First-principles data

With PET-OMAD-S+D3(BJ) (machine-learned potential), we obtain for orthorhombic YInS3 in Cmc21 an average volume per atom of 24 Å3/atom.

With r²SCAN, we obtain for tetragonal CuFe6Ni7 in P4/mmm (pressure: 1.5 GPa) an average volume per atom of 11 Å3/atom.

Calculations on rhombohedral Sc2In2AlN5 in R3m (12% unlike-species pairs, R3m ordering) with GGA-PBEsol yield an average volume per atom of 11 Å3/atom.

With r²SCAN, we obtain for tetragonal Ti2MnPd2CoAl2 in P-4m2 an average DOS within approximately ±0.2 eV of the Fermi level of 0.374 states/eV per atom and a DOS spin polarization near EF of 19.11 %.

With GGA-PBEsol, we obtain for tetragonal TiTe in I41md (lattice fixed to that of HfTe) a theoretical Eg of 0.0 eV.

With HSE06+D3, we obtain for monoclinic Ga2IBr in C2/m (-2.4% isotropic strain within the (001) plane) an average volume per atom of 35 Å3/atom.

With r²SCAN, we obtain for monoclinic Ni5AgCu4In2 in Cm a formation energy of 0.1 eV per atom.

With rVV10, we obtain for rhombohedral PdSe in R-3m (lattice fixed to that of PtSe) an average DOS within approximately ±0.2 eV of the Fermi level of 0.617 states/eV per atom, a mean Fermi speed of 5.896 10⁵ m/s, a Hill-averaged shear modulus GH of 15.11 GPa, a Young's modulus E in the Hill approximation of 41.54 GPa, an elastic tensor component C11 of 92.63 GPa and an elastic tensor component C12 of 60.96 GPa.

With GAM, we obtain for tetragonal MgCd2ZnSe4 in P-42m (remark: doubtful) a static dielectric constant ε0 of 11.

With r²SCAN, we obtain for tetragonal LaZrPd6 in P4/mmm (under uniaxial strain of +1.5% in the [100] direction) a length of lattice vector c of 8.188 angstrom, a mass per unit volume of 10.39 g/cm3, a mean nearest-neighbor separation of 2.824 angstrom, a minimum first-shell distance around Zr of 2.791 angstrom, a longest Zr–neighbour distance in the first coordination sphere of 2.912 angstrom and a strain averaged over the two transverse directions of -0.462 %.

Calculations on Pb2Si5C in P3m1 with HSE yield an average DOS within approximately ±0.2 eV of the Fermi level of 0.197 states/eV per atom.

With SOGGA, we obtain for orthorhombic Y5ScIn2O2 in Amm2 an average DOS within approximately ±0.2 eV of the Fermi level of 0.755 states/eV per atom.